r2SCAN predicts that MgSe (P3121) has a mean atomic volume of 20.4 Å3/atom.

r2SCAN predicts that the (101) C16 CuAl2 surface (3.8 Å slab) has a density of states within about 0.2 eV of the Fermi energy of 0.497 states/eV per atom.

MS2 gives monoclinic ScLiI4 (C2/m, no. 12) (remark: doubtful: it includes the strain energy of another functional's geometry) an E_f of -1.45 eV/atom.

BEEF-vdW gives a 2D sheet of rhombohedral HfSeHBr (R3m, no. 160) (1-layer) (remark: doubtful: it includes the strain energy of another functional's geometry) an E_f of -1.07 eV/atom.